Calculated properties

PBEsol predicts that TiVSi (P-62m) has a density of 4.98 g cm⁻³, a decomposition energy (negative if stable) of 79 meV atom⁻¹ and a total DOS at the Fermi energy of 1.06 per eV per atom.
r²SCAN gives Y3AlC3 (Pnma) a magnetic moment per atom of 0.00 μB per atom.
r2SCAN+rVV10 predicts that AgGaTeS (Cc) has a formation energy per atom of -0.43 eV per atom.
HSE06 (on a learned potential's structures, which DFT didn't relax again where its forces were small, with any size correction from that potential's own relaxations, and in HSE06's lattice) predicts that Mg2Ge3O8 (P4_332) (ion: Mg, by: interstitial, directions: 1) (remark: here with no correction for the supercell's size) has an E_m (Mg_i, lowest-barrier path, HSE06) of 2.42 eV.